Calculated properties

## bare MgO(100), C atom (bonded to 3 H and N; one of 4 alike) of intact adsorbed SiMe2(NMe2)2, coverage 0.71 per nm²
r²SCAN ΔSCF on r²SCAN+rVV10 geometries results
remark: its lab check passed, but had no case like this
C 1s core ionization energy (relative to the vacuum level of the surface with no adsorbate, calibrated using one experimental peak): 290.67 eV

## N vacancy decorated with 2 H atoms in the interfacial region of Si₃N₄ on Si(001), z = 3.7 Å into amorphous Si₃N₄, with z = 0 at interface 1
TASK results
remark: one site in one model; one charge is only metastable; the glass itself may hold the carrier; the defect moves or rebonds away from this site; the same calculation in HSE06 missed its lab check
0/-1 CTL with respect to the VBM of Si: -0.63 eV

## gaseous Ti(MeCp)H3, name: trihydrido(methylcyclopentadienyl)titanium
binary-encounter-Bethe (BEB) theory on G0W0 levels//ωB97X-D3(BJ) results
remark: not checked against measurements
total ionization cross section at an incident electron energy of 10 eV: 0.124 Å²
total ionization cross section at an incident electron energy of 12 eV: 1.36 Å²
total ionization cross section at an incident electron energy of 15 eV: 3.63 Å²
total ionization cross section at an incident electron energy of 20 eV: 8.06 Å²
total ionization cross section at an incident electron energy of 30 eV: 14.2 Å²
total ionization cross section at an incident electron energy of 50 eV: 18.9 Å²

## Zn_Al near the a-Al₂O₃/a-InGaZn₄O₇ interface, interface 2, depth 1.9 Å into a-Al₂O₃, 5 oxygen neighbors
HSE06 results
remark: one site in one model
net magnetic moment (spin only) in charge state +1: 0.00 μB
nearest-neighbor distance of the Zn atom, to O, charge state +1: 1.895 Å
atomic charge of Zn in the intrinsic atomic orbital basis, charge state +1: 1.54 e

## Ru(10-10) whose terrace holds 1.1 O atoms per nm², etch step *Ru + *O → RuO(g) (the Ru is an adatom, and takes O from the terrace), periodic surface cell, 0.92 nm² in area
rev-vdW-DF2//r²SCAN+rVV10 results
remark: not checked against measurements; a structure isn't fully relaxed; its electronic state is in doubt; r2SCAN+rVV10's magnetism here may be an artefact
ΔE_rxn before desorption of the products: -0.01 eV

## AlN(10-10) with 1 ML of OH on Al and 1 ML of H on N (1 ML = one per top-layer atom of that element), Ti atom (bonded to 4 Cl, and to 2 O of the surface) of intact adsorbed TiCl4, adsorption density 1.08 nm⁻²
r²SCAN+rVV10 results
remark: the surface is metastable, as it has a lower form
shortest Ti–Cl bond length: 2.22 Å
longest Ti–Cl bond length: 2.40 Å
titanium–oxygen bond distance to the surface: 2.15 Å
height z (z = 0 at the top heavy atom of the adsorbate-free surface): 1.6 Å

## amorphous Al₂O₃ with 7.2 OH groups/nm², C atom (bonded to H and 2 C) of intact adsorbed 2,2,6,6-tetramethyl-3,5-heptanedione (enol), adsorption density 0.45 nm⁻²
HSE06 ΔSCF on r²SCAN+rVV10 geometries results
remark: not checked against measurements; one small patch, and a learned potential made the glass; the surface is metastable, as it has a lower form
core-level C 1s binding-energy shift (relative to C bonded to H and 2 C in gaseous Hthd): 0.35 eV

## amorphous Ga-Zn oxide (Ga:Zn = 1:5), O atom (bonded to 4 Zn at 1.89 to 2.18 Å), defect-free, quenched sample 4
r2SCAN results
remark: such values missed their lab check; a learned potential made the glass
electric quadrupole coupling constant C_Q of the O-17 nucleus: 2.40 MHz
EFG tensor asymmetry: 0.89

## gaseous VOCl3, name: trichlorooxovanadium
binary-encounter-Bethe (BEB) theory on G0W0 levels//ωB97X-D3(BJ) results
remark: not checked against measurements
total ionization cross section at an incident electron energy of 12 eV: 0.00214 Å²
total ionization cross section at an incident electron energy of 15 eV: 1.40 Å²
total ionization cross section at an incident electron energy of 20 eV: 4.89 Å²
total ionization cross section at an incident electron energy of 30 eV: 9.51 Å²
total ionization cross section at an incident electron energy of 50 eV: 13.4 Å²
total ionization cross section at an incident electron energy of 70 eV: 14.3 Å²

## amorphous SiO2 with 4.1 OH per nm², band of the Si-O stretch of OH bonded to Ru and Si (one mode per cell) at the reacting site before the step O-H* + O-Ru(EtCp)* → (O)2Ru* + EtCpH (earlier: Ru(EtCp)(dmpd) binds at O-H and loses dmpd as Hdmpd; dmpd = 2,4-dimethylpentadienyl), 1.5 nm² cell
rev-vdW-DF2 results
remark: one small patch, and a learned potential made the glass
mean bond length ⟨r⟩ of the stretching bonds: 1.668 Å

## nickel (Ni) (space group Fm-3m), (501) facet, miscut from (100), without reconstruction
RPBE on rescaled PBEsol geometries results
remark: not checked against measurements
specific surface energy: 2.08 J/m^2
measured: Ni (Fm-3m): mean surface energy 1.73 J/m²

## adsorbate-free Co (0001) facet, Mo atom (in C5MoO5; bonded to 5 C, and to 3 Co of the surface) of the adsorbed product of the step Mo(CO)6 → Mo(CO)5* + CO*, adsorption density 1.19 nm⁻²
r²SCAN ΔSCF on r²SCAN+rVV10 geometries results
remark: not checked against measurements; the product may have lower forms; less sure for a transition metal in a compound
vacuum-referenced Mo 3d5/2 binding-energy shift from Mo bonded to 6 C in gas-phase molybdenum hexacarbonyl (using the adsorbate-free surface's work function): -2.17 eV
initial-state part of the Mo 3d5/2 shift (relative to Mo bonded to 6 C in gaseous hexacarbonylmolybdenum, after adding the adsorbate-free surface's work function): 0.33 eV
final-state (screening) part of the Mo 3d5/2 shift (relative to Mo bonded to 6 C in gaseous hexacarbonylmolybdenum, after adding the adsorbate-free surface's work function): -2.50 eV

## unsaturated bond on a Ga atom bonded to three N atoms, close to the interface of SiO₂ on the polar faces of Al₀.₂₅Ga₀.₇₅N, 0.6 Å into the Al0.25Ga0.75N from interface 1, the metal face, (0001), of Al0.25Ga0.75N against SiO2, total charge 0, reaction: among the atoms of Ga• + H2S, a step that breaks Ga-O and S-H and forms Al-S, Ga-O and O-H
r²SCAN+rVV10 results
remark: one path at one site in one model; a more direct path may be much lower; not checked against measurements
energy of the transition state with respect to the neutral dangling bond plus free H₂S: 0.36 eV

## aqueous Sc-O scission with OH⁻ as the etching species (ScF₂(H₂O)-OSc(OH)₂(H₂O) cluster for Sc₂O₃), 3 additional explicit water molecules, 1 M etchant, hydrolysis
PBE0-D3(BJ)/SMD//B3LYP-D4 results
remark: this method missed its lab check; includes the metal's uptake of water; the metal may hold too few waters; forms with a further bridge, which can be much lower, were left out
free energy of the activated complex relative to the isolated reactants, Sc-O rupture and H transfer, 25 °C: -46.0 kJ mol⁻¹
Gibbs energy ΔG of the post-reactive complex relative to the reactants at infinite separation (25 °C): -61.7 kJ mol⁻¹

## amorphous HfAl2O5, reaction Hf-O + NH3 → Hf-NH2 + H-O of one molecule with one Hf-O bond, at one 1.95 Å bond picked for a low transition state, with the attacked Hf bonded to 6 O, and the leaving O to 1 Al and 1 Hf at an angle of 161° to the bond, in the product
r²SCAN+rVV10 results
remark: a learned potential made the glass; other bonds change too; the attacked bond doesn't fully break
net charge on the attacked Hf by Bader partitioning: 2.63 e
partial charge (Bader) on the leaving O: -1.37 e
Bader charge on the N atom of the molecule: -1.60 e
Bader charge of the transferred hydrogen: 0.61 e

## (0001) face of hexagonal-phase La₂O₃ after hydroxylation, with OH at an areal density of 10.0 nm⁻², surface O atom (bonded to 5 La; 3.3 Å below the adsorbate-free surface's top heavy atom) beside reacted HCOOH (split into CHO2 (on La) and H (on O)), adsorption density 0.83 nm⁻²
PBEsol ΔSCF on r²SCAN+rVV10 geometries results
remark: its lab check passed, but had no case like this; one of several forms of this termination; the surface is metastable, as it has a lower form; the substrate's O line converged slowly; other products may be lower; a little less sure, as it converged slowly
O 1s relative binding energy (substrate line set to zero): -0.29 eV